DFT results

polar orthorhombic (Pca21) HfO2 with Lu on 6.25% of the cation sites and compensating vacancies on 1.56% of the O sites, (001) film at -2% biaxial strain, one quasi-random Hf30Lu2O63 cell / LDA (remark: not checked against measurements) / mean static permittivity (at fixed strain) 19.8 / static permittivity normal to the film (at fixed strain) 20.9 / mean optical permittivity 5.11 / static permittivity along the long axis a (at fixed strain) 17.5 / static permittivity along b (at fixed strain) 20.9 / static permittivity along the polar axis c (at fixed strain) 20.9
alpha-Al2O3 in R-3c, C on O's site next to a vacancy of O, net spin 0 μB at charge +2 and 1 μB at charge +1, in a metastable form at charge +1 / HISS (remark: it has rearranged away from the named sites; a lower electronic state was found; the carrier changes its orbital on the way; such barriers missed their lab check, and real ones can be far lower) / Marcus capture barrier (electron capture at charge +2) 0.73 eV
gaseous FeCpMe(CO)2, name: dicarbonyl(cyclopentadienyl)(methyl)iron / PBE0-D3(BJ)//ωB97X-D3(BJ) (remark: not checked against measurements; the double hybrid and the other functionals disagree) / adiabatic electron affinity 0.32 eV
wurtzite AlN(0001) thin-film capacitor with its top and bottom Ni(001) electrodes shorted together, 8-cation-layer film, fcc Ni electrodes strained to the film's lattice, monodomain, sharp interfaces / RPBE on r2SCAN+rVV10 geometries (remark: the same calculation in r2SCAN+rVV10 missed its lab check; the electrode is strained by up to 5.8%; includes any change in the interface's bonding) / change in the electron barrier on polarization switching (pointing away from the electrode minus toward it) -0.12 eV
SiMe3(OMe) adsorbed on bare monoclinic ZrO2(-111), coverage 0.75 per nm², reacted: split into SiC3H9 (on O) and CH3O (on Zr), 1 Si-O bond opened / ωB97M-V//r2SCAN+rVV10 (remark: not checked against measurements; other products may be lower) / reactive adsorption energy from the gas (negative if exothermic) -2.43 eV
freestanding ZrO$_{2}$ membrane with (001) faces and 6 cation layers, derived from the polar oIII polymorph (Pca2_1), polar axis along c, 1×2 supercell, positive face with 2 added OH⁻ and negative face with 2 added H⁺, 1 substitutional Nb on Zr and 1 substitutional N on O per 53 Å² cell, dopants in the outermost cation plane on the negative side / r2SCAN+rVV10 (remark: not checked against measurements; sensitive to the arrangement of H) / change on doping in the vacuum-level step (polarization's positive face minus polarization's negative face) -1.07 eV
cubic ZnS, Pt$_{i}$ migration, path: the lowest for long-range travel, charge 0 / PBEsol (remark: not checked against measurements) / migration barrier 0.89 eV / migration volume (positive if pressure raises the barrier) -3.1 Å³ / slope of the migration barrier with tensile biaxial strain in the (001) plane (minimum over orientations) -1 meV/% / slope of the migration barrier with tensile biaxial strain in the (001) plane (maximum over orientations) 19 meV/% / slope of the migration barrier with tensile strain under uniaxial stress along [110] (minimum over orientations) -44 meV/% / slope of the migration barrier with tensile strain under uniaxial stress along [110] (maximum over orientations) 42 meV/%
CuAu-I ordered In$_{0.5}$Ga$_{0.5}$As, Ag dopant on a Ga site, μ$_{tot}$(q = -1) = 1 μB, μ$_{tot}$(q = -2) = 0 μB / r²SCAN (remark: one charge would lose its carrier to a band; such barriers missed their lab check, and real ones can be far lower) / Marcus capture barrier (electron capture at charge -1) 0.10 eV / Marcus capture barrier (hole capture at charge -2) 0.36 eV
rhombohedral AlLaO$_{3}$ in R$\bar{3}$c, defect pair of a N dopant on an O site and an O vacancy, most favourable atomic arrangement for each defect charge / DD-r2SCAN (remark: rough, as the host's stress is far from linear; the supercell may bias an open shell's anisotropy; not checked against measurements) / slope of the formation energy with tensile biaxial strain in the (001) plane (charge 0) -17 meV/% / slope of the formation energy with tensile strain under uniaxial stress along [100] (charge 0, minimum over orientations) -60 meV/% / slope of the formation energy with tensile strain under uniaxial stress along [100] (charge 0, maximum over orientations) 41 meV/%
HfZrO4 in Pc, vacancy of O next to interstitial H, on the O site with 1 Hf + 2 Zr neighbours at a mean 2.11 Å, net spin 0 μB at charge -1 and 1 μB at charge -2, in a metastable form at charge -1 / DD-r2SCAN / transition level above valence band (-1/-2) 5.42 eV / transition level below conduction band (-1/-2) 0.91 eV
Ga-Zn-O in the amorphous phase (Ga:Zn at. ratio 5:1), Ga atom (with a share of the trapped electrons; neighbours O at 1.85, 1.94, 2.01 and 2.19 Å; nearest metal Ga at 2.49 Å; 1.51 Å from the defect) at an O vacancy (charge 0; the missing O was bonded to 3 Ga; nearest metals Ga at 1.5 Å, Ga at 1.5 Å, Ga at 2.0 Å, Ga at 3.2 Å and Zn at 3.3 Å) / LAK ΔSCF on r2SCAN geometries (remark: not checked against measurements; a learned potential made the glass) / core-level Ga 2p binding-energy shift (relative to its element's mean in the defect-free film) -0.75 eV
Ge, substitutional Ir atom, electrically neutral, paramagnetic with 1 unpaired e⁻ / PBEsol (remark: from a small supercell, whose images affect the defect strongly) / distance from Ir to Ge (the nearest Ge) 2.36 Å / distance from Ir to Ge (the 2nd to 4th nearest Ge) 2.37 Å
decomposition of chemisorbed or physisorbed CH$_{3}$CH(CH$_{2}$)NCCH$_{3}$ to surface-bound CH$_{3}$C(CH$_{2}$)NCCH$_{3}$ and H on Co/Si-terminated CoSi$_{2}$(110) / RPBE//rev-vdW-DF2 (remark: not checked against measurements; the surface itself rearranges) / reaction energy (each species adsorbed separately) 0.48 eV
reaction Zr(cyclo[C(CH2)CHCHCHCH])(CH3O)(MeCp)(CH3)* → Zr(CH3O)(MeCp)(CH3)* + cyclo[C(CH2)CHCHCHCH]* on Si-terminated ZrSi2(021) (axes c < a < b) / rev-vdW-DF2 (remark: this method missed its lab check) / activation barrier from the adsorbed reactant 1.39 eV
GaF$_{3}$(01$\bar{1}$2) slab at its fivefold-coordinated site, ligand transfer F* + B(CH3)3 → CH3* + BF(CH3)2, which hands CH3 to a top Ga atom (originally bonded to 5 F), 2.01 nm² slab cell / ωB97M-V//r2SCAN+rVV10 (remark: r2SCAN+rVV10 missed its lab check on barriers; a lower path may exist) / activation barrier (from the adsorbed state) 0.26 eV / transition-state energy (relative to the separated reactants) -0.48 eV / reverse barrier (from the adsorbed products) 0.72 eV
β-SiC, C interstitial, μ$_{tot}$(q = +2) = 0 μB, μ$_{tot}$(q = +1) = 1 μB / HSE06 (remark: such values missed their lab check) / emission width at 0 K (electron capture at charge +2) 0.47 eV
rs-Al$_{0.67}$Sc$_{0.33}$N doped with 8.33 cation% Si and 8.33 anion% C, fully relaxed, single Al$_{28}$Sc$_{16}$Si$_{4}$C$_{4}$N$_{44}$ SQS / r2SCAN+rVV10 / volume per cation site 18.95 Å³
atomic I adsorbed on Al/Cu-terminated θ-CuAl2(101) / detailed balance with unit sticking on r2SCAN+rVV10//rev-vdW-DF2 (remark: the same calculation in rev-vdW-DF2 missed its lab check on binding energies) / log10 of the desorption rate constant in s⁻¹ (200 °C) -17.7 / log10 of the desorption rate constant in s⁻¹ (300 °C) -12.2 / log10 of the desorption rate constant in s⁻¹ (400 °C) -8.4
lone Hf adatom at a step of Ta(110) whose edge runs along a close-packed row / transition-state theory on r2SCAN+rVV10 with PBEsol's prefactor (remark: this method missed its lab check on barriers; the program warned about an electronic state; the slab's magnetism may be an artefact) / rate per path of hopping on the terrace (25 °C) 3.6e+06 s⁻¹ / rate per path of hopping on the terrace (100 °C) 4.7e+07 s⁻¹ / rate per path of hopping on the terrace (250 °C) 8.9e+08 s⁻¹ / rate per path of hopping on the terrace (400 °C) 4.6e+09 s⁻¹
GaN(0001) with 0.75 ML Cl (three per four top-layer Ga atoms), one impact of a neutral 25 eV Xe atom, incident along the surface normal, on a trajectory passing 1.42 Å from the Cl atom 1.8 Å above the top and 0.16 Å from the Ga atom 0.1 Å below the top, substrate at 0 K / r2SCAN molecular dynamics (remark: not checked against measurements; one trajectory, not a mean) / kinetic energy of the reflected Xe 3.14 eV / share of its energy that the reflected Xe keeps 12.5 % / exit angle of the reflected Xe (from the normal) 7 degrees / scattering angle of the reflected Xe (from its incident direction) 173 degrees
alpha-cristobalite SiO$_{2}$ (101) surface carrying 4.9 × 10¹⁴ single silanols/cm², gain peak (mostly the symmetric C-H stretch of CH3 bonded to N) in the infrared difference spectrum (after less before, reacting groups only, field normal to the surface, 20 cm-1 line width) of the step O-HfCl3* + Me2NNH2 → O-HfCl2(NHNMe2)* + HCl (earlier: HfCl4 binds at O-H and loses Cl as HCl), 1.6 nm² per periodic cell / r2SCAN+rVV10 (remark: such values missed their lab check in r2SCAN+rVV10; the product may have lower forms) / harmonic wavenumber 2994 cm-1
β-Si3N4 in P63/m, B on Si's site next to O on N's site, on the N site with 3 Si neighbours at a mean 1.73 Å, net spin 0 μB at charge 0 and 1 μB at charge -1 / HSE06 (remark: one charge is never the lowest (negative U); such energies were too low in their lab check) / vertical photoionization energy (electron release from charge -1) 1.58 eV / vertical emission energy if radiative (hole capture at charge -1) 4.19 eV
the reaction Ni(CO)4* → Ni(CO)3* + CO* on Ni-terminated δ-Ni2Si(100) (axes b < a < c) precovered with 3.8 CO per nm², 1.05 nm² cell / RPBE//rev-vdW-DF2 (remark: the layer rearranges into a higher form than its reference, and a lower one may exist; only an estimate, as no saddle converged) / energy of the transition state relative to the gas-phase reactant -0.23 eV
monoclinic HfO$_{2}$(001) slab supported on non-crystalline SiO$_{2}$, O atom (bonded to 3 Hf at 1.97 to 2.26 Å; 5.0 Å from the defect's centre; 2.0 Å into the monoclinic HfO2 from the interface) at a regular Si atom (as a self-trapping site) (charge -2; 1.4 Å into the amorphous SiO2 from the interface) in a stack / r2SCAN ΔSCF on HSE06 geometries (remark: atoms' shifts narrowly missed their lab check; one small model of the interface; atoms move off their sites) / core-level O 1s binding-energy shift (relative to the mean line inside the monoclinic HfO2 without the defect) -1.23 eV